{"formula": "ordered In0.5Ga0.5S0.5Te0.5", "sg": "P-3m1, #164", "case": "biaxially strained by -0.5% in the (0001) plane", "xc": "LDA", "computed band gap [eV]": 0.00}
{"formula": "Ni2V3Nb", "sg": "Fmm2, #42", "case": "at the lattice parameters of Ta3NbNi2", "xc": "PBEsol", "remark": "without LO-TO splitting", "ω_max(Γ) [cm⁻¹]": 313}
{"formula": "MoVS4", "sg": "Pm, #6", "case": "at the lattice parameters of ZrMoS4", "xc": "rVV10", "DOS near E_F (about ±0.2 eV) [states/eV per atom]": 0.586}
{"formula": "Na4Be4AsP3", "sg": "I4mm", "case": "at 3 GPa", "xc": "HSE06", "computed band gap [eV]": 2.19}
{"formula": "Ru3NbTaZr", "sg": "P4mm, #99", "xc": "PBEsol", "average volume per atom [Å³ per atom]": 16.0}
{"formula": "Ga3Sc4N7", "sg": "R-3m, #166", "xc": "PET-OMat-S (machine-learned potential)", "remark": "without LO-TO splitting", "ω_max(Γ) [cm⁻¹]": 651}
{"formula": "Al3BN2As2", "sg": "Cm, #8", "xc": "PET-OMat-S (machine-learned potential)", "lowest optical phonon frequency at Γ (imaginary shown as negative) [cm⁻¹]": 105.5}
{"formula": "ordered In0.2Ga0.4Al0.4P", "sg": "R3m, #160", "xc": "PBEsol", "electron effective mass m* [mₑ]": 0.38}
{"formula": "AlGa2P3", "sg": "I-4m2, #119", "case": "biaxially strained by -0.75% in the (001) plane", "xc": "WC", "average volume per atom [Å³ per atom]": 20.4}
{"formula": "HfCu2Sr2Se5", "sg": "C2/m, #12", "xc": "rVV10", "remark": "doubtful: it includes the strain energy of another functional's geometry", "formation energy [eV per atom]": -1.22}
{"formula": "Sn4PbS2Se3", "sg": "Imm2", "xc": "HISS", "computed band gap [eV]": 0.23}
{"formula": "ordered Ba0.8Ca0.2S", "sg": "R-3m, #166", "xc": "HSE06", "lowest optical phonon frequency at Γ (imaginary shown as negative) [cm⁻¹]": 45.70}